Crystal & System & Theory & Remark & Result \\
\hline
thermal ALD of TiSi2 on Si-terminated C54-TiSi2(111) from Ti(N(CH3)2)2Cl2, then SiH2Cl2 & doses: 10 Pa for 2 s then 100 Pa for 10 s, with 5 s purges & a mean-field microkinetic model on RPBE//rev-vdW-DF2 (worse than guessing on published processes) & this model missed its lab check; growth from the precursor alone may be false; the model has no sink for the precursor's carbon, so any that stays limits growth; some by-products' volatility is assumed; saturation is unsure, as dense layers rebuild the surface; no growth of TiSi2; that may be false, as this functional puts deposition too far uphill; not yet steady & net Si growth per cycle (200 °C) 0.00 atoms/nm²; net Ti growth per cycle (200 °C) 0.00 atoms/nm² \\
thermal ALD process for TaSi2 with TaI5 as the first precursor and SiH3Cl as the second reactant on Si-terminated TaSi2(10-12) & doses: 10 Pa for 2 s then 100 Pa for 10 s, with 5 s purges & a mean-field microkinetic model on optB88-vdW//rev-vdW-DF2 (worse than guessing on published processes) & this model missed its lab check; growth from the precursor alone may be false; saturation is unsure, as dense layers rebuild the surface; no growth of TaSi2; that may be false, as this functional puts deposition too far uphill & net Si growth per cycle (100 °C) 0.00 atoms/nm²; net Ta growth per cycle (100 °C) 0.00 atoms/nm² \\
thermal atomic layer deposition of WSi2 on Si-terminated tetragonal WSi2(112) using W((CH3)3CN)2(N(CH3)2)2 followed by SiH3N(CH3)2 & doses: 10 Pa for 2 s then 100 Pa for 10 s, with 5 s purges & a mean-field microkinetic model on r²SCAN+rVV10//rev-vdW-DF2 (worse than guessing on published processes) & this model missed its lab check; growth from the precursor alone may be false; the model has no sink for the precursor's carbon, so any that stays limits growth; saturation is unsure, as dense layers rebuild the surface; no growth of WSi2, with solid Si3N4 favoured; that may be false, as this functional puts deposition too far uphill & net Si growth per cycle (100 °C) 0.00 atoms/nm²; net W growth per cycle (100 °C) 0.00 atoms/nm² \\